Computed values

matlockite-type BaIF (space group P4/nmm) was studied in r²SCAN+rVV10, where its Ba–F nearest-neighbor distance equals 2.68 angstrom and its Ba–I nearest-neighbor distance equals 3.58 angstrom. Within r²SCAN+rVV10, Sc3Sb2Te (space group P63/mmc) is found to have a mean atomic volume of 25.2 A^3/atom. Within r2SCAN meta-GGA, ordered Zr0.5Ti0.5N (space group P4/mmm) is found to have a root-mean-square displacement of Zr along one axis at 0 K of 0.031 angstrom, a root-mean-square displacement of Ti along one axis at 0 K of 0.045 angstrom and a root-mean-square displacement of N along one axis at 0 K of 0.052 angstrom. LaZn3N3 (space group P63/mmc) was studied in r2SCAN meta-GGA (remark: without LO-TO splitting), where its highest optical phonon frequency at Γ equals 663 cm-1.